crystal  space group  system  functional  remark  formation energy E_f [eV]
Cd2HgZnS4  Pmm2, no. 25  neutral Vac_Cd defect, 32-atom supercell, elemental reference states  r2SCAN+SOC  doubtful: it includes the strain energy of another functional's geometry  4.2
RuPd7  Fm-3m, no. 225  neutral Vac_Pd defect (next to 12 Pd), 32-atom cell, Ru-rich growth conditions  HSE  doubtful: it includes the strain energy of another functional's geometry  1.4
double perovskite CaHe2ZrF6  -  neutral Vac_Ca defect, 40-atom supercell, elemental reference states  r²SCAN  doubtful: the cell's symmetry or starting geometry may have kept it from a lower structure  16.8
SnGe3S2Se2  R3m, no. 160  neutral Vac_Ge defect (site 2 of 3), 32-atom supercell, elemental reference states  LDA  doubtful: it includes the strain energy of another functional's geometry  0.7
Ru3Co3Ge2Si4  Amm2, no. 38  neutral Co_Ge defect, 36-atom supercell, elemental reference states  HSE  doubtful: it includes the strain energy of another functional's geometry  0.0
In5AlN4As2  P3m1, no. 156  neutral Vac_N defect (site 1 of 4), 36-atom supercell, elemental reference states  PET-OMat-S (machine-learned potential)  -  0.7
Rb5AgSb2  R-3m, no. 166  neutral Vac_Ag defect, 32-atom supercell, elemental reference states  HSE  doubtful: it includes the strain energy of another functional's geometry  1.3
InGa7P5As3  Cm, no. 8  neutral Vac_P defect (site 5 of 5), 32-atom supercell, elemental reference states  MS-B86bl  doubtful: it includes the strain energy of another functional's geometry  3.1
PtAu  P4/nmm  neutral Au-on-Pt antisite, 36-atom cell, Au-rich  MS-PBEl  doubtful: it includes the strain energy of another functional's geometry  0.1
Au2AgTe4  C2/c  neutral Au interstitial, 28-atom cell, from the pure elements  HSE  doubtful: it includes the strain energy of another functional's geometry  -0.1
YZn2Ga2  P4/nmm, no. 129  neutral Vac_Ga defect (4-fold site), 30-atom supercell, elemental reference states  PET-MAD-S 1.6 (machine-learned potential)  -  0.9
Hf4BN3  Pm-3m, no. 221  neutral Vac_Hf defect (next to 6 N), 32-atom supercell, elemental reference states  GGA-PBEsol  -  3.2